First-principles data

α-cristobalite SiO2(101) surface with 4.9 single silanol groups/nm², reaction O-SiH2I* + N2O → O-SiHI(OH)* + N2 (oxidant's insertion; following O-H* + SiH2I2 → O-SiH2I* + HI; the grafted Si is bonded to one O of the surface), 1.63 nm² supercell by rev-vdW-DF2//r2SCAN+rVV10 (remark: not checked against measurements) → activation barrier (from the adsorbed state) 1.73 eV, transition-state energy (relative to the separated reactants) 1.46 eV, reverse barrier (from the adsorbed products) 5.42 eV, overall barrier (largest rise from any state to a later one, desorption included) 1.73 eV
F-terminated Si(100)-(2×1) (one F per dimer atom), etch step Br2(g) → Br (on a further Si) + Br (on a further Si), with the surface's Si-Si parted (the first reaction of Br2 near the Si-Si back bond of (*Si)SiF3; once the site has reacted with 2 F2), 1.18 nm² surface cell by r2SCAN+rVV10 (remark: this method missed its lab check on barriers; another bond may react more easily) → activation barrier (from the adsorbed state) 0.50 eV, transition-state energy (relative to the separated reactants) 0.23 eV, reverse barrier 3.08 eV, overall barrier (largest rise from any state to a later one) 0.50 eV
Ge(111) with one F bonded to every outermost Ge atom, etch step (*Ge)GeF3 + F(g) → *Ge• + GeF4(g) (F• breaking the last Ge-Ge back bond; once the site has reacted with 2 F2), 1.25 nm² surface cell by r2SCAN+rVV10 (remark: this method missed its lab check on barriers; an adsorbed atom starts beneath the surface; no saddle was found; semilocal DFT tends to lower or remove radicals' barriers) → activation barrier (from the start of the path) 0.00 eV
wurtzite ZnO(0001) with a bridging hydroxyl coverage of 5.6 OH/nm², reaction O-InMe(dmp)* + H2O → O-In(OH)(dmp)* + CH4 (co-reactant's ligand exchange; following O-H* + InMe2(dmp) → O-InMe(dmp)* + CH4; the grafted In is bonded to one O and one OH of the surface; dmp = 3-dimethylaminopropyl), 1.08 nm² surface cell by ωB97M-V//r2SCAN+rVV10 (remark: r2SCAN+rVV10 missed its lab check on barriers; a higher saddle may lie on the way; other bonds change too; the polar slab has an unscreened field; the reference surface relaxed to a lower form) → activation barrier (from the adsorbed state) 1.61 eV, transition-state energy (relative to the separated reactants) 0.61 eV, reverse barrier (from the adsorbed products) 1.22 eV, overall barrier (largest rise from any state to a later one, desorption included) 1.61 eV